First-principles data

Compound & Space group & Case & Functional & Result \\
\hline
cubic Co$_7$Al & Im$\bar{3}$m & - & r2SCAN meta-GGA & density 8.13 g/cm³; energy above competing phases 12 meV/atom; cohesive energy 4.71 eV/atom; states at Fermi level 0.67 per eV per atom \\
cubic MnTe$_2$ & Fd$\bar{3}$m & (1 0 0) facet & r2SCAN meta-GGA & work function 5.19 eV \\